Simulation summary

According to r²SCAN ΔSCF, the nearest metal to an H on metal at an O vacancy holding one H (charge +1) in melt-quenched amorphous InGaZnO4 (quench rate 270 K/ps) (remark: not checked against measurements; a learned potential made the glass; without the cell's charged background, about 0.2 eV higher per unit of positive charge; some sites include a lasting rearrangement of the glass) has a mean Ga 2p core-level binding-energy shift over 14 Ga sites (relative to the Ga mean in the defect-free film) of 0.03 eV, a lowest Ga 2p binding energy shift among 14 Ga sites with respect to the Ga average in the defect-free film of -0.74 eV, a Ga 2p core-level binding energy shift relative to the Ga average in the defect-free film (maximum over 14 sites where the atom is Ga) of 0.70 eV, a ΔEB(Ga 2p) averaged over the 9 sites with a first coordination shell of 3 O and 1 H, measured from the mean Ga value in the film without defects of -0.06 eV, a ΔEB(Ga 2p) averaged over the 4 sites with a first coordination shell of 4 O and 1 H, measured from the mean Ga value in the film without defects of 0.30 eV and a mean Zn 2p core-level binding-energy shift over 8 Zn sites (relative to the Zn mean in the defect-free film) of 0.23 eV.